DFT results

Cs3F2Cl (P-3m1), (10-10) surface, 11.4 Å film | PBEsol | surface energy: 0.31 J/m2
CoSrSi (P4/nmm), (100)-oriented surface, t_film = 7.7 Å | HSE06 (remark: doubtful: it includes the strain energy of another functional's geometry) | surface energy: 1.23 J/m2